crystal; space group; case; theory; remark; result
vanadium mononitride; No. 187; Cd atom occupying a vanadium lattice site, rich limits from the elemental reference phases or the onset of spontaneous vacancy formation, neglecting secondary compound phases; PBEsol on r2SCAN geometries; "not checked against measurements; a structure wasn't relaxed in its final electronic state"; "heat of solution of bulk cadmium at the V-rich limit 7.04 eV; heat of solution of bulk cadmium at the N-rich limit 4.28 eV"
hafnium monocarbide; No. 225; Y atom occupying a Hf lattice site; r2SCAN meta-GGA; not checked against measurements; dissolution energy of Y with elemental bulk Y and Hf as reference states 2.16 eV
interstitial Au in amorphous Zr₄₁Si₁₁N₄₈; -; starting positions at the largest voids, after relaxation, mean over sites; RPBE on r2SCAN geometries; "not checked against measurements; a learned potential made the glass"; E_sol (ref. bulk Au) 0.53 eV
zirconium mononitride; No. 225; Nb atom occupying a Zr lattice site; PBEsol on r2SCAN geometries; not checked against measurements; dissolution energy of Nb with elemental bulk Nb and Zr as reference states 1.52 eV
interstitial Ru in amorphous Ge₂As₃Se₅; -; total charge +2, E_F halfway between the band edges, sample mean over cells with the metal at each cell's lowest-energy site; r2SCAN meta-GGA; "not checked against measurements; a learned potential made the glass; the guest binds to a flaw of the glass in some cells; the glass settled further in some cells"; "E_sol (ref. bulk Ru) 1.15 eV; solution energy relative to an isolated Ru atom -5.12 eV"
hafnium diboride; No. 191; Bi atom occupying a Hf lattice site, rich limits from the elemental reference phases or the onset of spontaneous vacancy formation, neglecting secondary compound phases; r2SCAN meta-GGA; "not checked against measurements; may not be converged with the cell's size"; "heat of solution of bulk bismuth at the Hf-rich limit 9.25 eV; heat of solution of bulk bismuth at the B-rich limit 6.04 eV"
Al1 Mo3; No. 223; Bi atom occupying a Mo lattice site; PBEsol on r2SCAN geometries; not checked against measurements; dissolution energy of Bi with elemental bulk Bi and Mo as reference states 3.91 eV
N3 Ta4; No. 139; Cu atom occupying a Ta lattice site, vacancy-ordered rock-salt structure, lowest-energy inequivalent site; PBEsol on r2SCAN geometries; not checked against measurements; dissolution energy of Cu with elemental bulk Cu and Ta as reference states 2.03 eV
an extra Sn atom in porous organosilicate glass (SiCOH) with two methyl groups to three Si; -; charge +1, Fermi level at mid-gap, mean over cells' lowest sites; r2SCAN meta-GGA; "not checked against measurements; the glass is a bond-switching model"; "E_sol (ref. bulk Sn) 2.44 eV; solution energy relative to an isolated Sn atom -0.69 eV"
ruthenium(IV) oxide; No. 136; N at an interstitial site, kick-out geometry (lowest energy), N in the O site with the ejected O nearby, 1 O neighbours of N, host O moved off lattice positions, N₂(g) reference; RPBE on rescaled r2SCAN geometries; "not checked against measurements; run without spin, though r2SCAN would give the crystal moments"; "heat of solution without zero-point correction 4.15 eV; solution energy with zero-point vibrational energy (ZPVE) evaluated at the r2SCAN level 4.18 eV"
interstitial W in amorphous Si₂N₂O; -; total charge +2, E_F halfway between the band edges, sample mean over cells with the metal at each cell's lowest-energy site; HSE06 on r2SCAN geometries; "not checked against measurements; a learned potential made the glass; the guest binds to a flaw of the glass in some cells"; solution energy relative to an isolated W atom -2.76 eV
elemental silver; No. 225; K substitutional; RPBE on r2SCAN geometries; not checked against measurements; dissolution energy of K, referenced to bulk K 1.29 eV